Task: estimate the r2SCAN result for Ti₅MoMn₆ intermetallic (Immm, no. 71).
Answer: E_f -0.08 eV atom⁻¹

Q: What does TPSS give for the S_Cl defect (site 2 of 3) in silver chloride (AgCl) (R3m, no. 160) (sublattice concentration 1/12) (remark: doubtful: the moment doesn't fit the electron count, so bands are partly filled on this k-mesh)?
A: The total spin moment ms of the cell is 0.841 μ_B and the largest local spin magnetic moment μ_spin is 0.184 μ_B.